compound  space group  case  theory  near-Fermi-level density of states (DOS, window half-width ≈ 0.4 eV) [states/eV per atom]
BaTi4S8  R-3m  substitutional Se impurity at the S site (site 1 of 2), x_Se = 3.12%  DFT (PBEsol)  0.464